Relaxed structures from a DFT study of these cases:
- an N vacancy with added 2 H near the interface of SiO2 on the polar faces of GaN
- an N vacancy near the interface of SiO2 on the polar faces of GaN

They can include metastable forms and reference structures, such as a clean host or a free molecule. Learned potentials proposed many of the starting structures, and made any amorphous part.

A periodic cell (Ga79H8N74O73Si33, charge +2, net moment 1 μB), relaxed in r2SCAN:
267
Lattice="11.4786 0 0 -0.4415 11.4701 0 0.483 -0.349 25.1699" pbc="T T T"
N 2.303 8.881 0.436
N 8.463 7.236 0.521
N 4.603 11.148 0.595
N 9.388 4.215 0.706
N 6.256 4.918 0.746
N 3.23 5.77 0.717
N 0.122 6.512 0.723
N 5.418 8.051 0.683
N 10.717 9.598 0.83
N 7.731 10.387 0.842
N 1.896 0.494 0.854
N 10.325 1.22 0.908
N 7.206 1.959 0.892
N 1.02 3.505 0.85
N 4.12 2.761 0.966
Ga 10.261 7.77 1.247
Ga 4.078 9.385 1.203
Ga 3.731 0.919 1.332
Ga 8.022 5.464 1.264
Ga 1.887 7.096 1.256
Ga 7.204 8.585 1.321
Ga 1.036 10.124 1.318
Ga 6.767 0.147 1.369
Ga 8.986 2.463 1.427
Ga 2.772 4.035 1.433
Ga 11.13 4.771 1.358
Ga 5.005 6.241 1.361
Ga 0.573 1.741 1.494
Ga 5.892 3.222 1.516
Ga 9.463 10.923 1.489
N 1.912 7.088 3.246
N 10.264 7.817 3.248
N 4.105 9.358 3.217
N 6.768 0.16 3.342
N 3.696 0.931 3.326
N 11.162 4.764 3.324
N 8.074 5.534 3.265
N 5 6.299 3.311
N 7.204 8.576 3.283
N 1.036 10.109 3.287
N 0.599 1.722 3.421
N 8.967 2.475 3.388
N 5.888 3.23 3.436
N 2.782 4.022 3.374
N 9.432 10.885 3.42
Ga 1.93 0.421 3.944
Ga 9.393 4.275 3.95
Ga 3.23 5.82 3.936
Ga 0.137 6.566 3.886
Ga 8.522 7.301 3.925
Ga 5.427 8.092 3.907
Ga 2.366 8.853 3.919
Ga 10.756 9.581 3.937
Ga 4.561 11.119 3.943
Ga 10.305 1.211 4.009
Ga 7.209 1.938 3.998
Ga 4.103 2.72 3.979
Ga 1.016 3.517 3.99
Ga 6.326 5.038 3.963
Ga 7.65 10.356 3.957
N 1.92 0.431 5.91
N 7.204 1.956 5.949
N 4.11 2.74 5.939
N 1.022 3.513 5.938
N 9.401 4.277 5.915
N 6.318 5.045 5.925
N 3.251 5.823 5.897
N 0.151 6.573 5.872
N 8.529 7.316 5.911
N 5.45 8.095 5.898
N 2.377 8.864 5.896
N 10.767 9.602 5.906
N 7.658 10.363 5.929
N 4.572 11.13 5.925
N 10.312 1.205 5.968
Ga 3.68 0.943 6.519
Ga 0.617 1.716 6.542
Ga 8.971 2.485 6.529
Ga 5.887 3.256 6.534
Ga 2.791 4.047 6.518
Ga 11.173 4.794 6.512
Ga 8.075 5.533 6.546
Ga 1.919 7.082 6.511
Ga 10.302 7.833 6.513
Ga 7.208 8.591 6.545
Ga 1.046 10.126 6.536
Ga 9.434 10.87 6.531
Ga 6.782 0.17 6.554
Ga 5.008 6.323 6.559
Ga 4.136 9.352 6.56
N 6.805 0.176 8.529
N 3.684 0.963 8.482
N 0.639 1.722 8.529
N 8.965 2.482 8.48
N 5.891 3.27 8.502
N 2.786 4.079 8.463
N 11.173 4.799 8.473
N 8.064 5.516 8.531
N 1.93 7.091 8.465
N 10.29 7.852 8.503
N 1.057 10.141 8.518
N 9.45 10.871 8.496
N 5.028 6.336 8.55
N 7.233 8.591 8.556
N 4.162 9.356 8.561
Ga 10.305 1.211 9.033
Ga 4.092 2.784 9.037
Ga 7.203 1.986 9.117
Ga 1.041 3.551 9.084
Ga 9.426 4.248 9.099
Ga 0.166 6.587 9.07
Ga 8.543 7.289 9.054
Ga 2.359 8.846 9.128
Ga 4.576 11.186 9.085
Ga 1.96 0.435 9.154
Ga 6.29 5.029 9.207
Ga 3.249 5.836 9.167
Ga 5.497 8.084 9.221
Ga 10.78 9.624 9.155
Ga 7.706 10.376 9.172
N 4.046 2.84 10.93
H 8.485 7.016 10.859
N 10.325 1.24 10.961
N 9.429 4.23 11.049
N 0.178 6.61 10.98
N 7.179 2.016 11.102
N 1.009 3.556 11.072
N 3.27 5.857 11.099
N 2.378 8.866 11.089
N 10.853 9.661 11.132
N 7.764 10.434 11.128
N 4.551 11.232 11.061
N 1.993 0.484 11.279
N 6.258 5.03 11.267
N 5.507 8.14 11.306
Ga 0.59 1.752 11.429
Ga 4.11 9.438 11.465
Ga 11.183 4.859 11.629
Ga 6.781 0.248 11.685
Ga 3.79 1.129 11.717
Ga 8.991 2.442 11.688
Ga 5.759 3.175 11.713
Ga 8.068 5.375 11.714
Ga 9.551 10.955 11.733
Ga 2.78 4.085 11.763
Ga 1.937 7.068 11.82
Ga 10.546 7.9 11.845
Ga 1.128 10.136 11.903
Ga 4.936 6.335 12.001
Ga 6.941 9.064 12.209
O 4.94 1.998 13.181
O 6.078 10.727 13.234
H 2.76 3.973 13.282
H 1.743 6.972 13.325
O 10.578 -0.036 13.404
O 11.122 5.318 13.401
O 8.907 2.053 13.457
O 8.439 5.531 13.457
O 1.353 9.661 13.638
O 4.8 6.376 13.823
O 7.615 8.896 13.908
Si 9.638 0.902 14.34
Si 9.803 5.341 14.268
Si 6.965 10.271 14.565
Si 4.919 2.384 14.795
H 9.744 7.642 14.826
O 6.079 3.543 14.893
Si 2.279 9.438 14.936
O 3.38 10.645 14.94
O 8.504 -0.093 14.973
O 3.137 8.06 14.952
Si 3.9 6.642 15.152
O 3.451 2.889 15.254
O 2.778 5.454 15.324
O 9.721 6.787 15.297
O 9.862 4.229 15.397
O 10.519 1.638 15.484
O 5.364 1.118 15.687
O 5.872 10.111 15.737
O 0.882 3.507 15.755
Si 2.437 3.984 15.925
O 7.448 5.678 15.966
Si 4.551 11.034 15.998
Si 10.824 3.107 16.1
Si 6.788 4.169 16.217
O 1.411 9.49 16.279
Si 8.477 6.791 16.523
O 4.783 6.719 16.553
O 8.173 8.37 16.665
O 7.849 3.127 16.828
O 10.403 9.773 16.859
O 5.613 4.375 17.302
O 2.675 4.023 17.497
Si 0.416 9.548 17.525
Si 8.954 9.535 17.547
O 4.035 10.8 17.496
O 10.323 3.118 17.654
O 7.993 10.816 17.728
Si 5.252 5.857 17.872
O 9.141 6.292 17.886
Si 8.768 3.032 18.179
O 0.469 8.137 18.333
O 0.818 10.781 18.506
O 6.632 6.343 18.644
O 8.487 1.656 18.946
Si 2.717 4.793 18.906
O 4.059 5.724 18.94
Si 4.745 -0.214 19.036
O 9.321 9.065 19.044
O 6.307 0.156 19.126
Si 7.896 0.16 19.053
O 1.428 5.75 19.088
Si 8.135 5.846 19.116
O 8.319 4.239 19.178
O 3.918 1.152 19.293
Si 0.968 7.221 19.583
O 2.775 3.603 19.969
O 3.891 10.018 20.006
Si 1.093 -0.204 20.063
O 2.261 7.922 20.245
Si 3.049 2.058 20.329
O 1.595 1.305 20.354
Si 9.368 10.008 20.386
O 8.013 10.882 20.382
O 10.566 11.086 20.421
O 8.598 6.55 20.475
O 11.228 7.01 20.649
Si 2.773 9.293 20.94
O 1.502 10.293 21.025
Si 9.785 7.282 21.32
O 9.529 8.871 21.498
O 3.918 2.194 21.68
O 5.349 0.059 22.31
O 3.209 8.914 22.459
Si 4.831 1.492 22.801
O 9.666 6.714 22.849
O 5.734 8.979 23.387
O 4.925 4.487 23.505
O 11.083 4.584 23.545
O 1.091 7.673 23.528
O 9.775 2.237 23.63
O 6.051 2.256 23.557
O 8.371 4.426 23.638
O 2.333 5.071 23.559
O 1.134 1.217 23.733
O 6.98 6.58 23.657
O 7.799 -0.232 23.796
O 4.285 6.932 23.801
O 8.339 8.649 23.826
Si 2.271 8.717 23.787
Ga 5.612 10.72 23.752
O 9.926 10.669 23.817
Ga 0.762 5.912 23.926
O 1.647 10.225 23.873
O 3.718 1.041 23.963
Si 9.799 3.779 24.047
Ga 6.61 4.021 23.957
Si 8.533 7.062 23.952
Ga 10.869 0.911 24.098
Si 3.784 5.406 24.085
Si 5.743 7.583 24.078
Si 8.459 10.186 24.237
Si 2.321 0.301 24.262
H 7.665 1.58 25.035
H 1.512 3.105 24.996
H 11.146 9.369 24.982
H 4.681 2.441 25.12

A periodic cell (Ga79H8N74O73Si33, charge +2, net moment 1 μB), relaxed in r2SCAN:
267
Lattice="11.4786 0 0 -0.4415 11.4701 0 0.483 -0.349 25.1699" pbc="T T T"
N 2.294 8.871 0.445
N 8.452 7.226 0.527
N 4.587 11.138 0.604
N 9.374 4.21 0.717
N 3.214 5.761 0.733
N 0.109 6.506 0.729
N 5.404 8.036 0.698
N 6.242 4.91 0.759
N 10.705 9.588 0.836
N 1.883 0.488 0.855
N 10.308 1.214 0.917
N 7.19 1.954 0.903
N 1.004 3.5 0.86
N 7.717 10.375 0.851
N 4.102 2.755 0.975
Ga 4.065 9.374 1.21
Ga 3.716 0.912 1.335
Ga 8.006 5.457 1.272
Ga 1.871 7.088 1.265
Ga 10.246 7.76 1.254
Ga 7.191 8.572 1.325
Ga 1.025 10.116 1.315
Ga 6.753 0.139 1.37
Ga 8.97 2.458 1.435
Ga 2.755 4.027 1.445
Ga 11.114 4.767 1.366
Ga 4.989 6.229 1.376
Ga 0.559 1.734 1.495
Ga 5.873 3.214 1.526
Ga 9.45 10.915 1.49
N 4.084 9.345 3.227
N 6.747 0.152 3.344
N 3.677 0.923 3.33
N 11.14 4.756 3.337
N 8.054 5.525 3.278
N 4.976 6.283 3.33
N 1.889 7.074 3.262
N 10.246 7.803 3.26
N 7.184 8.562 3.29
N 1.019 10.098 3.29
N 0.58 1.714 3.426
N 8.946 2.472 3.4
N 5.863 3.222 3.449
N 2.759 4.011 3.388
N 9.414 10.875 3.424
Ga 1.911 0.411 3.942
Ga 0.116 6.553 3.905
Ga 8.502 7.291 3.933
Ga 5.405 8.078 3.911
Ga 2.344 8.839 3.926
Ga 10.738 9.569 3.936
Ga 4.539 11.109 3.943
Ga 10.284 1.203 4.007
Ga 7.185 1.929 4
Ga 4.078 2.71 3.993
Ga 0.991 3.509 4.001
Ga 9.373 4.271 3.966
Ga 6.309 5.027 3.977
Ga 3.204 5.805 3.955
Ga 7.628 10.347 3.95
N 1.898 0.418 5.907
N 0.99 3.503 5.95
N 9.375 4.279 5.942
N 6.302 5.033 5.947
N 3.216 5.801 5.923
N 0.123 6.553 5.902
N 8.504 7.307 5.925
N 5.421 8.075 5.904
N 2.349 8.842 5.909
N 10.745 9.585 5.909
N 7.628 10.353 5.921
N 4.544 11.118 5.925
N 10.284 1.199 5.966
N 7.173 1.946 5.951
N 4.077 2.727 5.958
Ga 3.654 0.925 6.534
Ga 0.594 1.701 6.539
Ga 8.938 2.481 6.524
Ga 5.857 3.242 6.544
Ga 2.751 4.024 6.547
Ga 1.887 7.064 6.539
Ga 10.275 7.819 6.526
Ga 7.179 8.584 6.538
Ga 1.025 10.118 6.532
Ga 9.407 10.857 6.506
Ga 6.753 0.159 6.55
Ga 11.149 4.775 6.555
Ga 8.051 5.536 6.578
Ga 4.976 6.301 6.563
Ga 4.111 9.341 6.552
N 6.771 0.165 8.528
N 3.656 0.933 8.499
N 0.612 1.694 8.509
N 8.923 2.485 8.47
N 5.854 3.255 8.512
N 2.728 4.039 8.505
N 11.144 4.769 8.532
N 1.888 7.069 8.509
N 10.255 7.837 8.528
N 7.186 8.593 8.537
N 4.136 9.341 8.549
N 1.041 10.134 8.513
N 9.424 10.854 8.463
N 8.037 5.541 8.599
N 4.984 6.295 8.557
Ga 10.278 1.203 8.984
Ga 7.17 1.97 9.12
Ga 4.058 2.752 9.051
Ga 9.38 4.236 9.121
Ga 0.108 6.572 9.131
Ga 8.501 7.331 9.101
Ga 2.342 8.847 9.108
Ga 10.76 9.608 9.117
Ga 7.683 10.378 9.141
Ga 4.552 11.162 9.105
Ga 1.922 0.432 9.189
Ga 0.99 3.477 9.159
Ga 6.259 5.004 9.222
Ga 3.21 5.79 9.171
Ga 5.452 8.052 9.189
N 10.255 1.222 10.873
N 3.998 2.787 10.943
N 0.173 6.529 11.03
H 8.241 7.426 10.976
N 7.137 1.973 11.091
N 9.377 4.188 11.09
N 3.252 5.78 11.143
N 2.407 8.851 11.086
N 10.93 9.825 11.055
N 7.768 10.377 11.113
N 4.553 11.182 11.097
N 0.937 3.411 11.175
N 5.491 8.06 11.239
N 1.973 0.455 11.276
N 6.211 4.96 11.278
Ga 4.16 9.386 11.485
Ga 11.145 4.759 11.615
Ga 1.959 7.055 11.62
Ga 6.801 0.182 11.709
Ga 3.773 1.076 11.748
Ga 0.463 1.583 11.684
Ga 8.939 2.364 11.676
Ga 5.705 3.098 11.74
Ga 9.534 10.971 11.681
Ga 2.723 3.99 11.805
Ga 7.972 5.17 11.85
Ga 7.194 8.713 11.911
Ga 1.176 10.125 11.928
Ga 4.935 6.287 12.005
Ga 11.186 7.336 12.76
O 10.961 0.312 13.175
O 4.882 2.032 13.207
H 1.386 7.305 13.194
H 10.219 8.421 13.2
H 2.712 3.951 13.325
O 8.942 1.944 13.441
O 10.981 5.543 13.367
O 6.188 11.222 13.422
O 8.361 5.597 13.504
O 7.388 8.874 13.693
O 1.435 9.778 13.672
O 4.818 6.31 13.812
Si 9.834 0.876 14.274
Si 9.697 5.413 14.391
Si 7.065 10.311 14.42
O 8.5 11.06 14.717
Si 4.939 2.413 14.826
O 3.124 8.02 14.779
O 6.091 3.586 14.879
Si 2.384 9.462 14.939
O 3.561 10.584 14.937
O 9.864 4.014 15.117
Si 3.912 6.636 15.121
O 3.472 2.917 15.293
O 2.764 5.474 15.289
O 9.803 6.673 15.394
O 10.605 1.563 15.51
O 5.388 1.167 15.733
O 0.887 3.528 15.678
O 6.099 10.217 15.723
Si 2.431 4.009 15.916
Si 10.84 3.087 16.03
O 7.48 5.729 16.011
Si 4.72 11.045 15.99
Si 6.794 4.239 16.207
O 1.552 9.479 16.301
O 4.764 6.776 16.524
Si 8.605 6.847 16.486
O 8.26 8.429 16.623
O 7.837 3.172 16.808
O 10.522 9.826 16.852
O 5.59 4.434 17.267
O 2.599 4.082 17.49
Si 0.51 9.545 17.522
Si 9.046 9.581 17.492
O 4.185 10.759 17.479
O 10.319 3.219 17.565
O 8.117 10.896 17.68
Si 5.25 5.916 17.852
O 9.135 6.387 17.933
Si 8.776 3.105 18.141
O 0.528 8.127 18.318
O 0.937 10.762 18.515
O 6.6 6.387 18.663
O 8.545 1.722 18.911
Si 2.726 4.823 18.909
O 4.037 5.789 18.897
Si 4.846 -0.238 19.023
Si 7.99 0.21 19.01
O 9.386 9.112 19.007
O 6.4 0.168 19.116
O 8.316 4.297 19.148
Si 8.117 5.911 19.11
O 1.432 5.747 19.182
O 3.992 1.117 19.28
Si 0.979 7.24 19.608
O 2.893 3.607 19.929
O 3.983 9.992 19.998
Si 1.183 -0.184 20.052
O 1.649 1.347 20.295
Si 3.123 2.057 20.29
O 2.26 7.965 20.27
O 8.11 10.953 20.347
Si 9.433 10.034 20.354
O 10.666 11.074 20.423
O 8.567 6.58 20.498
O 11.215 7.054 20.65
Si 2.84 9.319 20.947
O 1.627 10.383 21.05
Si 9.768 7.311 21.316
O 9.516 8.903 21.485
O 3.957 2.187 21.664
O 5.345 0.043 22.325
O 3.238 8.917 22.475
Si 4.835 1.483 22.805
O 9.666 6.73 22.849
O 5.734 8.966 23.409
O 4.91 4.468 23.527
O 1.101 7.664 23.524
O 6.052 2.243 23.573
O 9.759 2.234 23.643
O 11.071 4.582 23.558
O 2.32 5.056 23.575
O 1.118 1.208 23.74
O 8.362 4.43 23.652
O 6.972 6.568 23.668
O 7.788 -0.238 23.813
O 4.277 6.917 23.812
O 8.328 8.64 23.835
Si 2.278 8.711 23.784
Ga 5.603 10.707 23.765
O 9.917 10.661 23.834
Ga 0.752 5.91 23.928
O 1.645 10.215 23.879
O 3.703 1.046 23.958
Ga 6.601 4.012 23.965
Si 8.527 7.053 23.952
Ga 10.853 0.905 24.102
Si 9.788 3.776 24.057
Si 3.771 5.392 24.099
Si 5.734 7.567 24.091
Si 8.448 10.176 24.243
Si 2.311 0.295 24.259
H 7.646 1.578 25.046
H 1.498 3.105 25.005
H 11.132 9.356 24.988
H 4.661 2.439 25.128

A periodic cell (Ga79H8N74O73Si33, charge +2, net moment 1 μB), relaxed in r2SCAN:
267
Lattice="11.4786 0 0 -0.4415 11.4701 0 0.483 -0.349 25.1699" pbc="T T T"
N 2.309 8.881 0.429
N 8.47 7.233 0.516
N 4.606 11.15 0.583
N 9.396 4.213 0.696
N 6.261 4.917 0.738
N 3.235 5.769 0.706
N 0.13 6.51 0.706
N 5.424 8.051 0.68
N 1.028 3.505 0.84
N 10.725 9.597 0.819
N 7.736 10.388 0.847
N 1.9 0.495 0.851
N 10.332 1.224 0.896
N 7.212 1.964 0.885
N 4.125 2.764 0.96
Ga 8.027 5.457 1.242
Ga 1.893 7.096 1.238
Ga 10.272 7.768 1.222
Ga 4.08 9.39 1.18
Ga 6.766 0.153 1.345
Ga 3.735 0.922 1.315
Ga 11.137 4.771 1.34
Ga 5.009 6.237 1.342
Ga 7.212 8.583 1.302
Ga 1.044 10.125 1.304
Ga 8.993 2.462 1.416
Ga 2.778 4.036 1.422
Ga 0.579 1.744 1.483
Ga 5.896 3.223 1.508
Ga 9.476 10.928 1.466
N 1.922 7.087 3.233
N 10.28 7.817 3.231
N 4.105 9.364 3.204
N 6.767 0.17 3.329
N 3.702 0.933 3.316
N 11.168 4.761 3.31
N 8.08 5.522 3.251
N 5.004 6.292 3.299
N 7.21 8.576 3.296
N 1.043 10.111 3.277
N 0.605 1.723 3.412
N 8.972 2.472 3.38
N 5.892 3.232 3.43
N 2.788 4.02 3.365
N 9.445 10.89 3.404
Ga 1.937 0.424 3.935
Ga 9.404 4.268 3.941
Ga 3.232 5.814 3.928
Ga 0.151 6.558 3.869
Ga 8.55 7.278 3.871
Ga 5.405 8.085 3.857
Ga 2.366 8.852 3.908
Ga 10.766 9.584 3.919
Ga 7.662 10.387 3.904
Ga 4.562 11.124 3.933
Ga 10.315 1.216 4.001
Ga 7.213 1.945 3.993
Ga 4.107 2.719 3.975
Ga 1.022 3.517 3.982
Ga 6.331 5.035 3.956
N 1.928 0.433 5.9
N 7.208 1.955 5.945
N 4.116 2.738 5.937
N 1.026 3.511 5.928
N 9.407 4.273 5.908
N 6.326 5.045 5.921
N 3.26 5.818 5.889
N 0.163 6.563 5.853
N 8.551 7.297 5.897
N 5.436 8.086 5.891
N 2.384 8.862 5.885
N 10.773 9.607 5.886
N 7.666 10.379 5.921
N 4.577 11.129 5.917
N 10.317 1.204 5.96
Ga 7.219 8.583 6.211
Ga 3.684 0.943 6.527
Ga 0.625 1.716 6.541
Ga 8.975 2.481 6.533
Ga 5.889 3.254 6.542
Ga 2.792 4.041 6.519
Ga 11.179 4.788 6.514
Ga 1.928 7.077 6.504
Ga 10.334 7.836 6.493
Ga 1.056 10.13 6.529
Ga 9.454 10.873 6.53
Ga 6.772 0.18 6.561
Ga 8.081 5.514 6.553
Ga 5.008 6.303 6.566
Ga 4.13 9.364 6.563
N 10.34 7.854 8.45
N 6.798 0.185 8.53
N 3.694 0.956 8.487
N 0.646 1.72 8.52
N 8.965 2.467 8.479
N 5.891 3.277 8.506
N 2.783 4.069 8.461
N 11.172 4.79 8.47
N 8.075 5.491 8.532
N 5.027 6.321 8.55
N 1.948 7.086 8.451
N 1.064 10.148 8.5
N 9.458 10.874 8.488
N 4.161 9.362 8.551
Ga 10.322 1.216 9.042
Ga 4.092 2.781 9.049
N 7.271 8.56 8.984
Ga 7.199 1.999 9.142
Ga 1.04 3.545 9.101
Ga 9.435 4.22 9.125
Ga 0.194 6.576 9.069
Ga 8.685 7.191 9.125
Ga 2.349 8.847 9.128
Ga 4.577 11.185 9.127
Ga 1.965 0.436 9.168
Ga 6.298 5.03 9.237
Ga 3.241 5.818 9.178
Ga 10.795 9.623 9.154
Ga 7.729 10.486 9.217
Ga 5.396 8.054 9.266
H 7.344 8.569 10.012
N 4.03 2.836 10.937
N 10.328 1.218 10.962
N 0.155 6.613 10.966
N 7.165 2.024 11.113
N 0.992 3.552 11.08
N 9.423 4.186 11.066
N 3.25 5.855 11.101
N 2.354 8.867 11.072
N 10.842 9.63 11.103
N 4.553 11.233 11.1
N 7.745 10.457 11.181
N 1.985 0.478 11.271
N 6.24 5.032 11.277
N 5.447 8.146 11.342
Ga 0.583 1.744 11.453
Ga 4.061 9.453 11.526
Ga 3.776 1.129 11.741
Ga 8.991 2.394 11.729
Ga 5.734 3.171 11.742
Ga 11.165 4.862 11.668
Ga 10.443 7.861 11.749
Ga 9.558 10.925 11.746
Ga 6.78 0.279 11.783
Ga 2.761 4.086 11.777
Ga 8.042 5.25 11.82
Ga 1.902 7.072 11.823
Ga 1.091 10.124 11.9
Ga 4.905 6.333 12.038
Ga 6.868 9.085 12.286
H 9.4 7.774 12.859
O 4.944 2.005 13.188
H 2.759 3.968 13.293
H 1.736 6.99 13.327
O 6.08 10.729 13.304
O 10.654 -0.089 13.388
O 8.824 1.827 13.438
O 11.103 5.393 13.384
O 8.417 5.437 13.515
O 1.408 9.691 13.619
O 4.772 6.347 13.843
O 7.455 8.788 13.968
Si 9.822 5.396 14.346
Si 9.672 0.778 14.358
Si 6.953 10.198 14.646
Si 4.939 2.416 14.812
O 6.095 3.574 14.87
O 3.137 8.069 14.94
Si 2.294 9.457 14.941
O 3.402 10.661 14.944
O 8.149 11.211 15.002
O 9.87 4.051 15.219
Si 3.88 6.643 15.176
O 3.467 2.91 15.256
O 2.753 5.459 15.344
O 9.79 6.687 15.336
O 10.553 1.543 15.472
O 5.381 1.143 15.692
O 0.894 3.453 15.723
O 5.86 10.133 15.819
Si 2.423 3.978 15.932
Si 10.825 3.046 16.041
O 7.451 5.721 16.007
Si 4.544 11.07 16.025
Si 6.807 4.224 16.2
O 1.431 9.533 16.281
Si 8.609 6.817 16.437
O 4.76 6.742 16.566
O 8.219 8.396 16.639
O 7.836 3.143 16.806
O 10.432 9.863 16.895
O 5.599 4.391 17.267
O 2.637 4.009 17.509
Si 8.972 9.546 17.527
Si 0.434 9.587 17.528
O 3.996 10.861 17.514
O 10.32 3.107 17.594
O 8.002 10.826 17.73
Si 5.256 5.864 17.87
O 9.137 6.357 17.896
Si 8.77 3.053 18.142
O 0.49 8.173 18.332
O 0.87 10.803 18.528
O 6.605 6.336 18.684
O 8.485 1.682 18.927
Si 2.705 4.804 18.903
O 4.048 5.722 18.927
Si 7.909 0.181 19.04
O 9.328 9.079 19.039
Si 4.752 -0.185 19.052
O 6.316 0.168 19.125
O 8.342 4.264 19.144
O 1.423 5.771 19.093
Si 8.136 5.875 19.084
O 3.935 1.182 19.341
Si 0.968 7.245 19.575
O 2.766 3.629 19.989
O 3.903 10.035 20.014
Si 1.108 -0.188 20.075
Si 3.042 2.088 20.35
O 2.259 7.94 20.259
O 1.595 1.326 20.38
Si 9.37 10.02 20.371
O 8.029 10.917 20.38
O 10.585 11.084 20.434
O 8.59 6.547 20.478
O 11.228 7.043 20.647
Si 2.78 9.312 20.937
O 1.523 10.324 21.053
Si 9.774 7.298 21.294
O 9.502 8.885 21.497
O 3.899 2.228 21.716
O 5.362 0.082 22.292
O 3.222 8.933 22.464
Si 4.829 1.504 22.799
O 9.679 6.726 22.84
O 5.743 8.984 23.386
O 4.934 4.495 23.494
O 11.092 4.576 23.539
O 1.096 7.675 23.524
O 9.771 2.234 23.624
O 6.048 2.259 23.575
O 8.379 4.434 23.639
O 2.338 5.072 23.55
O 1.142 1.224 23.733
O 6.986 6.578 23.652
Ga 5.616 10.728 23.725
O 7.803 -0.228 23.807
O 4.291 6.937 23.798
O 8.334 8.647 23.841
Si 2.273 8.722 23.773
O 9.932 10.667 23.826
Ga 6.616 4.025 23.94
Ga 0.764 5.915 23.898
Si 8.542 7.059 23.935
O 1.632 10.222 23.883
O 3.731 1.02 23.968
Si 9.805 3.777 24.034
Ga 10.875 0.913 24.078
Si 3.79 5.409 24.07
Si 5.751 7.584 24.066
Si 8.463 10.186 24.233
Si 2.323 0.299 24.256
H 7.668 1.591 25.027
H 1.521 3.104 24.985
H 11.158 9.37 24.971
H 4.697 2.446 25.113
